When Ca on Hf's site next to Ti on Hf's site in monoclinic HfO2 [P21/c] (charge -1, spin 1/2, about C1 symmetry, nucleus: Ca with 7 O at 2.19 to 2.53 Å, part of the defect, 4.51 Å from the atom with the most spin) is calculated with DD-PBE0 on HSE06 geometries (remark: this charge is never the stable one; the isotropic part lacks core polarization), the isotropic ⁴³Ca hyperfine coupling a is -3.73 MHz and the axial ⁴³Ca hyperfine coupling b (A∥ = a + 2b) is -0.89 MHz.